| Crystal | Theory | Estimated Vickers hardness (empirical correlation) [GPa] | Longitudinal sound velocity vl (polycrystalline) [km/s] | Transverse elastic wave velocity in the polycrystal [km/s] | Debye temperature from elastic constants [K] |
|---|---|---|---|---|---|
| zinc-blende SiGe | MACE-MPA-0 (machine-learned potential) | 6.478 | 5.862 | 3.337 | 395.9 |